First-principles data

GaAs (gallium arsenide) in F4̄3m, substitutional Ge on the Ga sublattice at an anti-phase boundary on (110), laterally displaced from the ideal structure, net charge +1 e (e > 0)
functional: r2SCAN (VASP)
remark: not checked against measurements
segregation energy at the site closest to the fault plane (negative = bound): -0.381 eV

amorphous mixed oxide of indium, gallium and zinc in the atomic proportions 4:1:1, O atom (bonded to 2 In and 1 Ga; 4.00 Å from the defect) at an O vacancy holding one H (charge +1; as H on metal; the missing O was bonded to 4 In; nearest metals In at 2.0 Å, In at 2.1 Å, In at 2.2 Å, In at 2.8 Å and In at 3.7 Å)
functional: r²SCAN
remark: not checked against measurements; a learned potential made the glass; without the cell's charged background, about 0.2 eV higher per unit of positive charge; with the core hole its sign may differ
ΔEB(O 1s, initial state) with respect to the pristine-film O average: -0.09 eV
O 1s binding energy shift without final-state effects, relative to the same atom in the absence of the defect: -0.50 eV

on-top (AbA AbA) configuration of parallel double-layer MoS₂, under -2% biaxial strain, stacking listed bottom to top, anions in uppercase
functional: HSE06-D3(BJ) on r2SCAN+rVV10 geometries
remark: not checked against measurements; sensitive to the layer spacing, which this method didn't relax
energy relative to AbA BcB stacking: 111.66 meV per unit cell

MnP-type NiSi in Pnma, Co on Ni's site
functional: r²SCAN
remark: not checked against measurements
relaxation volume ΔV_rel: -0.9 Å3
rate of change of formation energy with (001) in-plane biaxial tensile strain: 36 meV/%
dE_f/dε (uniaxial stress ∥ [100], tensile ε > 0): 4 meV/%

free-standing (011) slab of polar orthorhombic (Pca21) HfO₂ with 8 cation layers, pristine surfaces, polar along [001], lateral lattice parameters relaxed, initial cell areas, faces identified by the initial polarization
functional: r2SCAN+rVV10
remark: this method missed its lab check; the film left that phase as it relaxed, and what it became depends on the search
deviation of the cation interplanar spacing d_1,2 from its bulk value (planes indexed from the surface with positive polarization charge): -38.7 %
deviation of the cation interplanar spacing d_2,3 from its bulk value (planes indexed from the surface with positive polarization charge): 46.1 %
deviation of the cation interplanar spacing d_3,4 from its bulk value (planes indexed from the surface with positive polarization charge): -31.8 %
deviation of the cation interplanar spacing d_4,5 from its bulk value (planes indexed from the surface with positive polarization charge): 42.4 %
deviation of the cation interplanar spacing d_5,6 from its bulk value (planes indexed from the surface with positive polarization charge): -31.8 %
deviation of the cation interplanar spacing d_6,7 from its bulk value (planes indexed from the surface with positive polarization charge): 46.1 %

the aqueous cleavage of the Si-O bond of SiF3-OPO(OH)2 (a cluster model of phosphosilicate glass) by acid hydrolysis with H3O⁺, 3 further explicit waters, etchant at 1 mol/L, associative path
functional: ωB97M-V/SMD//B3LYP-D4
remark: this method missed its lab check; probably too high, as the hydronium must stay beside the bond
gas-phase electronic energy component of the Gibbs free energy of activation at 25 °C: 33.3 kJ/mol
continuum solvation component of the Gibbs free energy barrier at 25 °C: 15.4 kJ/mol
ZPE contribution to ΔG‡ at 25 °C: -9.0 kJ/mol
thermal enthalpy correction to ΔG‡ (excluding ZPE) at 25 °C: 1.1 kJ/mol
entropy term (-TΔS) of the free energy barrier at 25 °C: -5.3 kJ/mol

diamond-cubic Ge in Fd-3m, N on Ge's site, net spin 0 μB at charge +1 and 1 μB at charge 0
functional: r²SCAN
remark: such values missed their lab check
lattice relaxation energy in charge state +1, starting from the relaxed structure of charge state 0: 0.03 eV
S (q = +1, from the q = 0 geometry): 1.3
effective vibrational energy ħΩ of the charge +1 state along the +1/0 configuration coordinate: 19 meV
lattice relaxation energy in charge state 0, starting from the relaxed structure of charge state +1: 0.02 eV
S (q = 0, from the q = +1 geometry): 1.3
effective vibrational energy ħΩ of the charge 0 state along the +1/0 configuration coordinate: 19 meV

1-methoxy-2-methyl-2-propanol adsorbed on α-cristobalite SiO2(101) with 4.9 single silanols per nm², coverage 0.61 × 10¹⁴ cm⁻², molecular state
functional: r2SCAN+rVV10
deformation energy of the surface: 0.21 eV
deformation energy of the adsorbate: 0.19 eV
interaction energy of the deformed adsorbate and surface: -1.51 eV
ΔEc,nl on adsorption (nonlocal dispersion term): -0.32 eV